DFT results

Crystal  Case  Method  Remark  Result
α-cristobalite SiO2(101) surface with 4.9 single silanol groups per nm²  band of the skeletal bend at N bonded to two C and Zr (mixed with the Zr-N stretch of N bonded to two C and Zr; one mode per cell) at the reacting site after the step Hf-O-H* + Zr(NMe2)4 → Hf-O-Zr(NMe2)3* + HNMe2 (earlier: HfCl4 binds at O-H and loses Cl as HCl, then H2O replaces the grafted group's Cl with OH, releasing HCl (three times)), 1.6 nm² surface cell  r2SCAN+rVV10  not checked against measurements; the product may have lower forms  integrated IR absorption intensity per cell, polarised along the surface normal 5.2 km/mol
Si (001) (2×1 phase, H-capped elsewhere)  band of the rock of SiH3 bonded to Si (mixed with the motion of the slab's own bonds; 4 modes per cell) at the reacting site after the step Si2H6(g) → SiH3* + SiH3* (at the two atoms of one dimer (bare Si and bare Si)), 2.4 nm² surface cell  PBEsol  not checked against measurements; the product may have lower forms  integrated IR absorption intensity per cell, polarised along the surface normal 0.8 km/mol
NH2/NH-terminated β-Si3N4(0001) (6.0 NH2 nm⁻², 6.0 NH nm⁻²)  band of the bend of NH bonded to two Si (the higher in wavenumber of 2 such; one mode per cell) at the reacting site before the step N-H* + Ru(EtCp)(dmpd) → N-Ru(EtCp)* + Hdmpd (dmpd = 2,4-dimethylpentadienyl), 1.5 nm² surface cell  PBEsol  not checked against measurements; rough, from few k-points  in-plane infrared intensity Ix + Iy per cell 190 km/mol
amorphous InGaZnO4 surface with 6.9 OH groups per nm²  band of the scissor of CH2 bonded to C and Zn (one mode per cell) at the reacting site after the step O-H* + ZnEt2 → O-ZnEt* + C2H6, 1.2 nm² surface cell  PBEsol  not checked against measurements; one small patch, and a learned potential made the glass; the product may have lower forms  integrated IR absorption intensity per cell, polarised along the surface normal 0.7 km/mol